Computed values

compound, space group, system, functional, remark, result
ordered Hf0.5Zr0.5O2, #65, N_i, DD-RSH-CAM, this charge state isn't settled, "shortest N–Zr separation, defect charge -5 2.11 Å"
Ge(111) surface with each topmost Ge atom bonded to one H atom, -, "etch step (*Ge)3Ge(OH) + H2O(g) + H2O(g) → (*Ge)2Ge(OH)2 + *GeH + H2O(g) (H2O breaking the Ge-Ge back bond, with a second H2O as the proton's relay), cell area 1.25 nm²", transition-state theory on r2SCAN+rVV10, this method missed its lab check on barriers, "log10 k (k in s⁻¹, reaction from the adsorbed state, 25 °C) -30.0; log10 k (k in s⁻¹, reaction from the adsorbed state, 250 °C) -12.4; log10 k (k in s⁻¹, reaction from the adsorbed state, 600 °C) -3.0"
amorphous oxide of Ga and Zn in the atomic ratio 1:2, -, "Ga atom (bonded to 4 O; 3.78 Å from the defect) at an O vacancy holding one H (charge +1; as H on metal; the missing O was bonded to 1 Ga and 3 Zn; nearest metals Ga at 1.8 Å, Zn at 2.3 Å, Zn at 2.4 Å, Zn at 2.5 Å and Zn at 3.6 Å)", r2SCAN, "not checked against measurements; a learned potential made the glass; without the cell's charged background, about 0.2 eV higher per unit of positive charge; with the core hole its sign may differ", "initial-state Ga 1s core-level binding energy shift relative to the Ga average in the defect-free film -0.01 eV; Ga 1s binding energy shift in the initial-state approximation, relative to the same atom without the defect -0.05 eV"
aqueous wet-etch step in which two HF together break the Si-N bond of the SiCN model Si(CH3)3-NHSiH3, -, "3 additional explicit water molecules, 1 M preassociated etchant, associative pathway", ωB97M-V/SMD//B3LYP-D4, this method missed its lab check; ωB97M-V's Si-N barriers are far below those from measured etch rates, "gas-phase electronic term ΔE‡_gas of the Gibbs energy of activation at 25 °C 11.3 kJ mol⁻¹; continuum solvation contribution to ΔG‡ at 25 °C -40.7 kJ mol⁻¹; ΔZPE term of the free-energy barrier ΔG‡ at 25 °C 10.1 kJ mol⁻¹; thermal enthalpy term ΔH‡_therm of the Gibbs energy of activation at 25 °C 2.8 kJ mol⁻¹; ΔG‡ − ΔH‡ at 25 °C (entropic term, −TΔS‡) 48.1 kJ mol⁻¹"
amorphous oxide of In and Zn in the atomic ratio 2:1, -, "O atom (bonded to 4 In; 2.64 Å from the defect) at an O vacancy holding one H (charge +1; as H on metal; the missing O was bonded to 3 In and 1 Zn; nearest metals Zn at 2.0 Å, In at 2.1 Å, In at 2.2 Å, In at 2.8 Å and In at 3.5 Å)", HSE06 on r2SCAN geometries, "such values missed their lab check; a learned potential made the glass; the sign means little, as η is near 1", oxygen-17 quadrupolar coupling C_Q -2.47 MHz
gas-phase dissociative ionization e⁻ + MgCp(vinyl) → Mg(vinyl) + Cp⁺ + 2 e⁻, -, -, PBE0-D3(BJ)//ωB97X-D3(BJ), not checked against measurements, thermochemical threshold at 0 K 11.74 eV
amorphous In-Ga-Zn-O (In:Ga:Zn = 2:3:1), -, "O atom (bonded to 3 Ga; 3.10 Å from the defect) at an O vacancy holding two H (charge +2; as one H on metal and a hydroxyl; the missing O was bonded to 1 In and 2 Ga; nearest metals Ga at 1.8 Å, In at 2.2 Å, Ga at 2.5 Å, Ga at 3.4 Å and Ga at 3.8 Å)", HSE06 on r2SCAN geometries, such values missed their lab check; a learned potential made the glass, oxygen-17 quadrupolar coupling C_Q 5.56 MHz
antipolar orthorhombic (Pbca) ZrO2 with uncompensated vacancies on 1.56% of the O sites, -, "clamped to the polar phase's (111) plane at -2% biaxial strain, in its own lowest orientation, Zr32O63 cell", HSE06 on r2SCAN+rVV10 geometries, not checked against measurements, computed E_gap (counting any defect levels) 2.4 eV
reaction NiCl2(g) + SiHCl3(g) → Ni(SiCl3)Cl(g) + HCl(g), -, -, PW6B95-D3(BJ)//ωB97X-D3(BJ), not checked against measurements, 298 K activation enthalpy for the triplet channel measured from the separated-reactant asymptote 101.4 kJ mol⁻¹
amorphous In-Ga-Zn oxide (In:Ga:Zn = 1:1:2), -, "Zn atom (neighbours O at 1.92, 1.95, 2.02 and 2.17 Å; nearest metal Ga at 2.75 Å; 2.46 Å from the defect) at interstitial H (charge +1; as a hydroxyl; nearest metals Zn at 2.5 Å, Zn at 2.5 Å, In at 2.7 Å, In at 2.7 Å and In at 2.7 Å)", HSE06 ΔSCF on r2SCAN geometries, "not checked against measurements; a learned potential made the glass; includes a lasting rearrangement of the glass; without the cell's charged background, about 0.2 eV higher per unit of positive charge", Zn 2p BE shift vs. mean Zn BE of the defect-free film 0.01 eV
gaseous SnMe3(NH2), -, name: amidotrimethyltin, binary-encounter-Bethe (BEB) theory on G0W0 levels//ωB97X-D3(BJ), not checked against measurements, electron energy at the ionization cross section maximum 68 eV
reaction Cu(acac)2* → Cu(acac)* + acac* on Al/Cu-terminated θ-CuAl2(101), -, acac: acetylacetonate, harmonic transition-state theory on r2SCAN+rVV10//rev-vdW-DF2, the same calculation in rev-vdW-DF2 missed its lab check on barriers; it probably has a faster way to split; no saddle was found on the path; further bonds break past the saddle, "log10(kf/s⁻¹) at 200 °C 13.0; log10(kf/s⁻¹) at 300 °C 13.1; log10(kf/s⁻¹) at 400 °C 13.1; log10 of the backward rate constant in site⁻¹ s⁻¹ at 300 °C and unit coverages 8.7; log10 γ at 300 °C, γ = reaction probability per gas-surface collision 0.0"